Simulation summary

According to r²SCAN with a full core hole, an O atom (neighbours Zn at 1.89 Å (which has 4 O), Zn at 1.92 Å (4 O), Zn at 1.96 Å (4 O), Zn at 2.04 Å (5 O); 3.36 Å from the defect) at an O vacancy (charge +2; the missing O was bonded to 4 Zn; nearest metals Zn at 1.7 Å, Zn at 2.1 Å, Zn at 2.9 Å, Zn at 2.9 Å and Zn at 3.0 Å) in amorphous In-Zn mixed oxide with a molar In-to-Zn ratio of 1:5 (remark: such values missed their lab check; a learned potential made the glass) has an O K-edge absorption onset shift relative to the same atom without the defect of -0.28 eV and an O K-edge XAS centroid shift vs. the same atom in the defect-free structure of 0.35 eV.

At the r²SCAN with a full core hole level, an O atom (of a hydroxyl; neighbours Ga at 1.88 Å (which has 4 O), Zn at 2.09 Å (4 O), Zn at 2.39 Å (4 O); H at 0.974 Å; 0.97 Å from the defect) at interstitial H (charge +1; as a hydroxyl; nearest metals Zn at 2.6 Å, Ga at 2.6 Å, Zn at 2.7 Å, In at 2.8 Å and In at 3.2 Å) in non-crystalline InGaZnO4 formed by cooling at 3 kelvin per picosecond (remark: such values missed their lab check; a learned potential made the glass; includes a lasting rearrangement of the glass) shows an O K-edge absorption onset shift relative to the same atom without the defect of 1.78 eV and an O K-edge XAS centroid shift vs. the same atom in the defect-free structure of 0.79 eV.